DFT results

Crystal  Case  Theory  Remark  Core-level Hf 4f7/2 binding-energy shift (relative to the substrate's own line) [eV]  Initial-state part of the Hf 4f7/2 shift (relative to the substrate's own line) [eV]  Final-state (screening) part of the Hf 4f7/2 shift (relative to the substrate's own line) [eV]
fluorinated m-HfO2(-111) at a coverage of 18.3 F atoms nm⁻²  surface Hf atom (bonded to 4 F and 4 O; 2.2 Å below the adsorbate-free surface's top heavy atom) beside intact adsorbed hexafluoroacetylacetone (enol), coverage 0.76 per nm²  r2SCAN ΔSCF on r2SCAN+rVV10 geometries  its lab check passed, but had no case like this; the surface is metastable, as it has a lower form; a bond of the surface opens; less sure for a transition metal in a compound  1.11  0.81  0.30